Calculations on a-Si0.78Mg0.22O0.84N0.63 with r2SCAN+rVV10 (remark: a learned potential made the glass) yield a mass density (ρ) of 2.845 g cm⁻³, a tensile modulus of 147 GPa, an average cation coordination number of 4.12, an average bond length of 1.781 Å and a ΔEf of -2.09 eV/atom. Calculations on a-SnO2-Ga2O3-Al2O3-In2O3 (molar ratio 81:8.3:5.4:5.4) with r2SCAN+rVV10 (remark: a learned potential made the glass) yield a mass density (ρ) of 6.205 g cm⁻³, a tensile modulus of 130 GPa, an average cation coordination number of 5.61, an average bond length of 2.036 Å and a ΔEf of -1.89 eV/atom. Calculations on a-Te38Sb24Ge23In15 with r2SCAN+rVV10 (remark: a learned potential made the glass) yield a mass density (ρ) of 5.867 g cm⁻³, a tensile modulus of 32.8 GPa, an average coordination number of 3.22, an average bond length of 2.808 Å and a ΔEf of -0.0275 eV/atom. With DFT (r2SCAN), we obtain for Co37Fe30B28C5 amorphous alloy (remark: a learned potential made the glass) a mass density (ρ) of 7.538 g cm⁻³, an average coordination number of 11.6, an average bond length of 2.360 Å and a ΔEf of 0.0319 eV/atom. With r2SCAN+rVV10, we obtain for amorphous Si72Al17B11 oxynitride with 41% N (remark: a learned potential made the glass) a mass density (ρ) of 2.642 g cm⁻³, a tensile modulus of 132 GPa, an average cation coordination number of 3.90, an average bond length of 1.684 Å and a ΔEf of -2.08 eV/atom. With r2SCAN+rVV10, we obtain for a-Al2O3-ZrO2-La2O3 (molar ratio 39.1:49.6:11.3) (remark: a learned potential made the glass) a mass density (ρ) of 4.567 g cm⁻³, a tensile modulus of 130 GPa, an average cation coordination number of 5.55, an average bond length of 2.074 Å and a ΔEf of -3.47 eV/atom. Calculations on a-Al2O3-La2O3 (33 mol% La2O3, balance Al2O3) with r2SCAN+rVV10 (remark: a learned potential made the glass) yield a mass density (ρ) of 4.434 g cm⁻³, a tensile modulus of 96.9 GPa, an average cation coordination number of 5.21, an average bond length of 2.116 Å and a ΔEf of -3.40 eV/atom. Calculations on amorphous Al52Hf27Sc16Si5 oxide with r2SCAN+rVV10 (remark: a learned potential made the glass) yield a mass density (ρ) of 5.331 g cm⁻³, a tensile modulus of 144 GPa, an average cation coordination number of 5.30, an average bond length of 1.960 Å and a ΔEf of -3.44 eV/atom. With r2SCAN+rVV10, we obtain for a-Si0.67Ca0.33O0.96N0.47 (remark: a learned potential made the glass) a mass density (ρ) of 2.809 g cm⁻³, a tensile modulus of 107 GPa, an average cation coordination number of 4.67, an average bond length of 1.993 Å and a ΔEf of -2.48 eV/atom. Calculations on Co49Fe24Ta20Y7 amorphous alloy with DFT (r2SCAN) (remark: a learned potential made the glass) yield a mass density (ρ) of 10.19 g cm⁻³, an average coordination number of 12.4, an average bond length of 2.689 Å and a ΔEf of 0.0654 eV/atom. With r2SCAN+rVV10, we obtain for a-Al2O3-ZrO2 (molar ratio 56.2:43.8) (remark: a learned potential made the glass) a mass density (ρ) of 3.942 g cm⁻³, a tensile modulus of 151 GPa, an average cation coordination number of 5.11, an average bond length of 1.923 Å and a ΔEf of -3.35 eV/atom. With r2SCAN+rVV10, we obtain for amorphous Al58Si35Ba7 oxide (remark: a learned potential made the glass) a mass density (ρ) of 2.987 g cm⁻³, a tensile modulus of 93.3 GPa, an average cation coordination number of 4.49, an average bond length of 1.872 Å and a ΔEf of -3.12 eV/atom.